According to r²SCAN, a neutral Au-on-In antisite (Au_In) (9-fold site) in Ni3AuIn2 (space group P-6m2, no. 187) (36-atom cell, from the pure elements) has an E_form of 1.3 eV.